Simulation summary

crystal	system	functional	remark	result
Hf(NMe2)4 adsorbed on hydroxylated monoclinic ZrO2(-111), with 4.5 bridging OH per nm²	molecular adsorbate, areal density 0.75 nm⁻²	RPA@PBEsol//r²SCAN+rVV10	not checked against measurements; a bond of the surface opens	adsorption energy (negative if bound) -2.61 eV
bare TiN(100)	reaction MoCl5 → MoCl4* + Cl* at a full inhibitor layer of HCOOH (bound by HCOOH → CHO2* + ½ H2; 5.6 per nm²), 1.78 nm² cell, gas at 10 Pa	transition-state theory on rev-vdW-DF2//r²SCAN+rVV10	not checked against measurements; a product has no bond to the surface, and might desorb; each molecule is taken to wait as the bound ion; its electronic state is in doubt; no saddle was found; the adsorbed precursor is ionized, so this holds only at about one per cell; the product can fall back, so it assumes a further step that takes 1 s; the products lie above the transition state; with estimated vibrations	log₁₀ of the net reaction rate per surface site (s⁻¹) at 250 °C, side reactions ignored -22.6; log₁₀ of the net reaction rate per surface site (s⁻¹) at 400 °C, side reactions ignored -20.9; log₁₀ of the net reaction rate per surface site (s⁻¹) at 550 °C, side reactions ignored -19.8
gas-phase negative ion formation via e⁻ + HfCl$_3$I → HfCl$_2$I + Cl⁻	-	B2GP-PLYP-D3(BJ)//ωB97X-D3(BJ)	not checked against measurements	thermodynamic threshold (T = 0 K) 1.75 eV
monoclinic (P21/c) Hf0.5Zr0.5O2 with Si on 6.25% of the cation sites and uncompensated vacancies on 1.56% of the O sites	stress-free, one quasi-random Hf15Zr15Si2O63 cell	r²SCAN+rVV10	-	effective coordination number of oxygen 3.1; d$_{mean}$(O), bond length 2.086 Å
extra Na atom in phosphosilicate glass with one P to eight Si	charge state q = +1, arithmetic mean over cells	DFT-r2SCAN	the glass is a bond-switching model	Bader charge of Na at the start of migration 0.92 e; total magnetic moment in the initial state of migration 0 μ_B; nearest-neighbor distance of Na in the initial state of migration 2.21 Å; glass strain energy at the initial minimum of the migration path 0.34 eV
wurtzite Al0.75Sc0.25N with Mg on 4.17% of the cation sites and Zr on 4.17% of the cation sites	stress-free, one quasi-random Al32Sc12Zr2Mg2N48 cell, single domain	r²SCAN+rVV10	not checked against measurements	piezoelectric stress coefficient e$_{33}$ 2.41 C/m²; piezoelectric stress coefficient e$_{31}$ -0.73 C/m²; piezoelectric stress coefficient e$_{15}$ -0.29 C/m²; piezoelectric modulus e$_{31}$,f of a laterally clamped film -2.14 C/m²
Al,Y-codoped polar orthorhombic (Pca2_1) Hf$_{0.5}$Zr$_{0.5}$O$_2$ with Al on 3.12% and Y on 3.12% of the cation sites and compensating vacancies on 1.56% of the O sites	cell relaxed to zero stress, single Hf$_{15}$Zr$_{15}$AlYO$_{63}$ SQS, all units switched together through Pbcm, oxygen penetrating the cation planes	DFT (LDA)	not checked against measurements	transition-state energy for polarization switching, relative to the initial polar state 131.2 meV per formula unit; energy of the switched state referenced to the as-built state, dopants staying on the same sites 0.1 meV per formula unit; half the switched polarization along c 69.4 μC cm⁻²
vacuum-separated Hf$_{0.5}$Zr$_{0.5}$O$_2$ (111) slab containing 8 cation planes and constructed from the non-centrosymmetric orthorhombic structure (space group Pca2_1)	spontaneous polarization along c, Hf/Zr/Hf/Zr plane sequence, top and bottom surfaces each with 4 H$_2$O added per 45 Å²	r²SCAN+rVV10	not checked against measurements	ECN of cation layer 1 from the P+ surface 6.4; ECN of cation layer 2 from the P+ surface 6.5; ECN of cation layer 3 from the P+ surface 6.6; ECN of cation layer 4 from the P+ surface 6.6; ECN of cation layer 5 from the P+ surface 6.6; ECN of cation layer 6 from the P+ surface 6.6
amorphous InGaZnO$_4$ with a low mass density of 5.24 g cm⁻³	Ga atom (bonded to 4 O at 1.82 to 1.89 Å), pristine structure from quench run 1	r²SCAN with semicore states	such values missed their lab check; a learned potential made the glass	⁷¹Ga quadrupolar coupling constant C_Q 18.0 MHz
reaction Ir(CH3NC(CH2)NCH3)(CO)2* → Ir(CO)2* + CH3NC(CH2)NCH3* on Si-terminated IrSi(011) (axes b < a < c)	-	r²SCAN+rVV10//rev-vdW-DF2	this method puts whole depositions too far uphill	ΔE$_r$ (each adsorbed species calculated separately) -0.43 eV
amorphous Si$_{28}$B$_6$P$_4$O$_{75}$ (BPSG, 3 B : 2 P : 14 Si)	reaction Si-O + HF → Si-F + H-O of one molecule with one Si-O bond, host alone without the guest molecule, one representative 1.61 Å bond in a 137° Si–O–Si linkage, with 4 O ligands on the Si to be attacked and 2 Si on the leaving O	r²SCAN+rVV10	the glass is a bond-switching model	net atomic charge on the attacked Si (Bader) 3.27 e; atoms-in-molecules (AIM) net charge of the leaving oxygen -1.63 e
isolated system of one neutral silicon atom and one neutral copper atom	lowest state found, repulsive part of V(R), classical collision of moving Cu with stationary Si, lab-frame projectile energy	scalar-relativistic r²SCAN	not checked against measurements	nuclear contribution to the stopping cross section at 326 eV 394 eV Å²; nuclear contribution to the stopping cross section at 979 eV 726 eV Å²; nuclear contribution to the stopping cross section at 3263 eV 1220 eV Å²; nuclear contribution to the stopping cross section at 9788 eV 1700 eV Å²
an isolated pair of neutral Ni and Bi atoms	lowest electronic state found, relative to the separate atoms	scalar-relativistic r²SCAN	not checked against measurements; lacks spin-orbit coupling, which matters here	interatomic potential energy U(r) at r = 1 Å 196.3 eV; interatomic potential energy U(r) at r = 1.1 Å 123.2 eV; interatomic potential energy U(r) at r = 1.2 Å 77.53 eV; interatomic potential energy U(r) at r = 1.3 Å 48.65 eV; interatomic potential energy U(r) at r = 1.4 Å 30.48 eV; interatomic potential energy U(r) at r = 1.5 Å 18.91 eV
4H-SiC	Mg–vacancy defect pair (Mg$_{Si}$–V$_{C}$), 4H polytype, charge -1, spin 1/2, on the hexagonal site of C and the quasi-cubic site of Si, about Cs symmetry, nucleus: C with 4 Si at 1.88 to 1.91 Å, 1.88 Å from the atom with the most spin	PBEsol on HSE06 geometries	-	A$_{iso}$(¹³C) 11.8 MHz; dipolar part of the ¹³C hyperfine interaction, (A∥ − A$_{iso}$)/2 4.45 MHz; spin-up minus spin-down electron count in the atom's Voronoi cell 0.048 electrons
β-Si$_3$N$_4$	Cd substitutional on Si, most favourable atomic arrangement for each defect charge	DFT-HSE06	not checked against measurements	transition level ε(1-/2-) measured from the VBM 1.45 eV; pressure coefficient of ε(-1/-2) − E$_V$ 3 meV/GPa; shift per unit pressure of the (-1/-2) trap depth measured from the conduction band edge, E$_C$ − E$_T$ 11 meV/GPa
OSiO* → SiO* + O* on Ru(10-15)	-	RPBE//rev-vdW-DF2	not checked against measurements	ΔE$_r$ (each adsorbed species calculated separately) -0.29 eV